Simulation summary

* Ru3CoRh2Al6 (space group Cmmm): GGA-PBEsol (remark: doubtful: it relaxed to a cell whose proportions differ from the given one's by over 8%) energy of formation -0.79 eV/atom
* Y6Ag4AlGa (space group C2/m): PET-OMAD-S (machine-learned potential) energy of formation -0.41 eV/atom
* TaTiMoPt (space group I4/mmm): r²SCAN energy of formation -0.55 eV/atom
* ordered Hf₀.₇₅Ti₀.₂₅Bi (space group Pmmn), 2D form, 1L: LDA (remark: doubtful: it includes the strain energy of another functional's geometry) energy of formation -0.08 eV/atom
* Ce₂Cu₂O₂TeS (space group Imma): SevenNet-0 (machine-learned potential) energy of formation -1.88 eV/atom
* Na₂MnH₆ (space group Fm3̄m): SevenNet-0 (machine-learned potential) energy of formation -0.08 eV/atom
* ordered Ga₀.₇₅Al₀.₂₅Sb (space group Amm2): GGA-PBEsol energy of formation -0.13 eV/atom
* MgAu₈Ga₂ (space group C2/m): GGA-PBEsol energy of formation -0.23 eV/atom
* Ca₂MgTl₄Al₂ (space group C2/m): r²SCAN energy of formation -0.18 eV/atom
* TaPt₅ (space group Cmmm): r²SCAN-L (remark: doubtful: it includes the strain energy of another functional's geometry) energy of formation -0.51 eV/atom
* Pd₈SnAs₂ (space group P1̄): BEEF-vdW (remark: doubtful: it includes the strain energy of another functional's geometry) energy of formation -0.37 eV/atom
* CsYbS2 (space group R-3m): PET-OMat-S (machine-learned potential) energy of formation -1.84 eV/atom
* SnSi₈C (space group Cm): rVV10 (remark: doubtful: it includes the strain energy of another functional's geometry) energy of formation 0.21 eV/atom
* HfNbSeSTe₂ (space group P1): vdW-DF3-opt1 (remark: doubtful: it includes the strain energy of another functional's geometry) energy of formation -0.92 eV/atom
* Pb3Hg3SeTe5 (space group Cm): MS0 (remark: doubtful: it includes the strain energy of another functional's geometry) energy of formation -0.21 eV/atom
* ordered In₀.₅Ga₀.₅N (space group Pmc2₁): PET-OMAD-S (machine-learned potential) energy of formation -0.28 eV/atom